Calculated properties

DFT (r2SCAN) run on zinc-blende ZnSe finished: elastic shear modulus = 30.1 GPa, Young modulus = 78.3 GPa; vs experiment: shear modulus 29.1 GPa, Young's modulus 70 GPa (CVD material)
DFT (r2SCAN) run on Au17La2 (No. 166) finished: ΔH_f = -0.33 eV/atom
a learned potential, quasi-harmonic to first order, on a structure that the potential relaxed and DFT didn't run on α-diplatinum silicide finished: α_c (300 K, MLIP) = 16.6 10⁻⁶/K
DFT (r2SCAN) run on bismuth trioxide (Bi2O3) (No. 164), (01-11) surface finished: specific surface energy = 0.13 J/m2
hybrid DFT (HSE06) run on tetragonal ScKRb2F6 finished: calculated VBM–CBM gap = 8.82 eV
hybrid DFT (HSE06) run on Sn2MgO3 (No. 62) finished: calculated VBM–CBM gap = 1.68 eV
r²SCAN+U run on GdCu3Fe4O12 (Im-3) finished: ΔH_f = -1.56 eV/atom
DFT (r2SCAN) run on (101)-oriented Al2Co3Ge2 surface (No. 71) finished: specific surface energy = 1.52 J/m2
AFQMC on cohesion (with the RPA's size correction) run on LiRb2SbCl6 (No. 225) finished: E_coh (AFQMC) = 3.173 eV/atom, ratio of the correlation contribution to the total cohesive energy = 36 %
DFT (r2SCAN) run on ZrCrAs2 (P-3m1) finished: volume = 18.8 Å³/atom
r²SCAN+rVV10 run on Pb2TeSe (R-3m) finished: mass density = 8.20 g/cm^3, formation energy with respect to competing phases = 8 meV per atom, atomisation energy per atom = 3.42 eV/atom
r²SCAN+DMFT at 600 K with J = 1.2 eV and a fixed double counting run on In2Co21B6 (No. 225), j: 1.2, double counting: fixed, bands: r2scan, kelvin: 600 finished: percentage of magnetic-ion-derived states at the poorer edge of the DMFT gap E_g, reported as 0 if E_g is zero or set by a wide band = 0.00 %
the RPA on the bulk modulus (on r²SCAN's orbitals) run on ZnCdSi2As4 (No. 82) finished: random phase approximation (RPA) bulk modulus B = 74.1 GPa
DFT (r2SCAN) run on Ta2Zn3O8 (No. 15) finished: mass density = 7.16 g/cm^3, formation energy with respect to competing phases = -1 meV per atom, atomisation energy per atom = 5.75 eV/atom
DFT (r2SCAN) run on Zr2Ga (I4/mcm), (332) surface finished: work function Φ = 3.97 eV
hybrid DFT (HSE06) run on Al2Ca3Ge3O12 garnet finished: calculated VBM–CBM gap = 5.68 eV; vs experiment: optical gap 6.0 eV (garnet, approximate, absorption edge near 210 nm, diffuse reflectance)
DFT (r2SCAN) run on Ca2TiO4 (I4/mmm) finished: mass density = 3.51 g/cm^3, formation energy with respect to competing phases = 732 meV per atom, atomisation energy per atom = 5.54 eV/atom, electronic DOS g(E_F) = 0.40 per eV per atom
a test of r²SCAN+U's magnetic order (no splitting calculated) run on Ni6P7O24 (No. 11) (remark: not an altermagnet) finished: mean altermagnetic spin-splitting energy calculated with the HSE06 hybrid functional = 0.000 eV
DFT (r2SCAN) run on pyrochlore yttrium dititanate finished: mass density = 4.98 g/cm^3, formation energy with respect to competing phases = 9 meV per atom, atomisation energy per atom = 7.05 eV/atom; vs experiment: density 5030 kg/m³, or 5.03 g/cm³
r²SCAN+DMFT at 600 K with a fixed double counting, paramagnetic run on Ta5TiC3 (No. 12) finished: energy gap from paramagnetic DMFT = 0.0 eV, DMFT mass enhancement = 1.03, highest DMFT-calculated instantaneous local moment along the quantization axis = 1.54 μ_B, maximum persistent local moment μ_loc (one Cartesian component, paramagnetic DMFT) = 0.08 μ_B
DFT (r2SCAN) run on (111)-oriented Fe21Mn2B6 surface (No. 225) finished: specific surface energy = 2.46 J/m2
DFT (r2SCAN) run on rutile tungsten dioxide (No. 136) finished: elastic shear modulus = 162 GPa, Young modulus = 416 GPa
AMSET (on r²SCAN's bands) run on CdZn4Se4S (Imm2) finished: electron drift mobility in the PV cell = 398.2 cm² V⁻¹ s⁻¹, hole mobility in the cell = 36.5 cm² V⁻¹ s⁻¹
DFT (r2SCAN) run on Ba2CaTeO6 (Fm-3m) finished: mass density = 6.01 g/cm^3, formation energy with respect to competing phases = -93 meV per atom, atomisation energy per atom = 5.18 eV/atom; vs experiment: density 6.04 g/cm³ (perovskite-type, X-ray density)